Relaxed structures from a DFT study of Al on Zr's site next to Y on Hf's site in HfZrO4 (Pc); polar orthorhombic phase, Hf and Zr in alternate (001) planes

They can include metastable forms, forms that only their symmetry keeps from distorting, and reference structures, such as a clean host or a free molecule. Many lattices were held, and may come from another functional. Learned potentials proposed many of the starting structures, and made any amorphous part.

A supercell with the defect (1 Al, 23 Hf, 96 O, 1 Y and 23 Zr atoms, charge -1, net moment 1 μB), relaxed in HSE06:
144
Lattice="-5.2731 -10.1022 5.0861 -5.25 5.0511 -10.1482 5.2808 -5.0511 -10.1641" pbc="T T T"
Al -0.375 -1.138 -17.508
O -1.432 0.119 -16.482
O -1.402 -4.876 -16.443
O -0.706 -2.187 -15.94
Hf -2.445 -6.246 -15.207
Hf 0.171 -3.856 -15.201
Hf -2.461 -1.194 -15.193
O -3.807 -5.218 -13.957
O -3.819 -0.167 -13.966
O -1.18 0.172 -13.964
O -1.18 -4.873 -13.935
O -4.535 -7.875 -13.433
O -1.902 -7.247 -13.434
O -4.541 -2.87 -13.415
O 0.704 -2.874 -13.4
O -1.92 -2.187 -13.41
Zr -2.782 -8.942 -12.697
Zr -5.407 -6.238 -12.687
Zr -0.132 -6.238 -12.678
Zr -2.772 -3.873 -12.66
Zr 2.486 -3.863 -12.681
Zr -0.151 -1.182 -12.681
Zr -2.774 1.191 -12.674
O -4.168 -10.322 -11.543
O -1.444 -9.951 -11.412
O -4.037 -5.251 -11.397
O 1.234 -5.235 -11.398
O -1.403 -4.887 -11.395
O 3.852 -4.794 -11.372
O -3.965 -0.256 -11.429
O -1.378 0.195 -11.399
O -3.295 2.26 -10.951
O -3.353 -7.942 -10.855
O -5.991 -7.287 -10.908
O -0.717 -7.267 -10.878
O 1.906 -2.839 -10.882
O -5.975 -2.218 -10.862
O -0.723 -2.194 -10.868
O -3.327 -2.877 -10.841
Hf -2.467 -11.295 -10.161
Hf -5.085 -8.968 -10.19
Hf 0.196 -3.873 -10.15
Hf 0.196 -8.921 -10.135
Hf -2.442 -6.254 -10.143
Hf 2.898 -6.218 -10.108
Hf -5.068 -3.878 -10.134
Hf -2.454 -1.151 -10.134
Y -5.123 1.221 -10.141
O -3.83 -10.29 -8.936
O -1.188 -9.928 -8.892
O -3.8 -5.237 -8.877
O 1.487 -5.219 -8.875
O -6.427 -4.9 -8.89
O -1.168 -4.885 -8.885
O -1.163 0.173 -8.882
O 4.193 -4.964 -8.806
O -3.784 -0.106 -8.801
O -6.504 0.113 -8.8
O -4.542 -7.933 -8.366
O 0.755 -7.904 -8.352
O -7.164 -7.239 -8.362
O -1.901 -7.244 -8.352
O -4.543 -2.86 -8.351
O 0.716 -2.879 -8.357
O -7.172 -2.231 -8.355
O -1.931 -12.271 -8.345
O 3.487 -7.279 -8.307
O -1.92 -2.182 -8.344
O -4.584 2.566 -8.19
Zr -0.147 -11.299 -7.6
Zr -2.78 -8.928 -7.633
Zr 2.501 -8.939 -7.603
Zr -5.391 -6.257 -7.607
Zr -0.133 -6.233 -7.602
Zr -8.054 -3.877 -7.598
Zr -2.771 -3.866 -7.608
Zr 2.511 -3.872 -7.608
Zr -5.419 -1.2 -7.571
Zr -0.137 -1.204 -7.621
Zr -2.742 1.174 -7.522
O -4.029 -10.284 -6.359
O -9.325 -5.214 -6.372
O 1.22 -10.271 -6.334
O -1.404 -9.907 -6.341
O -4.03 -5.232 -6.325
O 1.212 -5.231 -6.33
O -6.659 -4.855 -6.335
O -1.409 -4.868 -6.332
O -4.066 -0.165 -6.298
O -1.407 0.163 -6.328
O -0.709 -12.284 -5.794
O -3.335 -7.909 -5.812
O 1.912 -7.907 -5.795
O -5.941 -7.24 -5.791
O -0.704 -7.245 -5.801
O 1.916 -2.856 -5.819
O -8.631 -2.819 -5.843
O -3.358 -2.844 -5.813
O -5.982 -2.207 -5.777
O -0.72 -2.197 -5.808
O -3.335 2.151 -5.719
Hf -2.432 -11.281 -5.087
Hf -5.073 -8.93 -5.08
Hf 0.185 -8.924 -5.07
Hf -7.701 -6.205 -5.094
Hf -2.44 -6.233 -5.066
Hf -5.067 -3.886 -5.056
Hf 0.18 -3.872 -5.073
Hf -2.465 -1.186 -5.06
Hf 0.193 -14.007 -5.035
O -8.916 -5.048 -3.951
O -3.814 -10.282 -3.827
O -1.192 -9.931 -3.815
O -3.784 -5.223 -3.795
O -6.373 -4.914 -3.794
O -1.174 -4.88 -3.808
O -3.831 -0.186 -3.786
O -1.203 0.188 -3.808
O -1.924 -12.304 -3.302
O -4.578 -7.921 -3.281
O -1.921 -7.257 -3.291
O -7.291 -7.243 -3.272
O -4.551 -2.868 -3.259
O 0.712 -2.854 -3.299
O -1.935 -2.198 -3.325
Zr -2.787 -8.926 -2.541
Zr -5.413 -6.241 -2.511
Zr -0.149 -6.238 -2.515
Zr -2.78 -3.857 -2.509
Zr -0.165 -1.175 -2.549
O -4.053 -10.285 -1.271
O -1.425 -9.928 -1.258
O -1.483 -4.95 -1.279
O -4.095 -5.221 -1.244
O -0.805 -2.114 -0.857
O -3.376 -7.896 -0.748
O -6.022 -7.285 -0.745
O -3.34 -2.859 -0.674
Hf -2.445 -11.29 0.007
Hf -5.081 -8.933 0.006
Hf -2.466 -6.251 0.032
O -3.82 -10.268 1.236
O -3.847 -5.239 1.277
O -4.57 -7.911 1.768
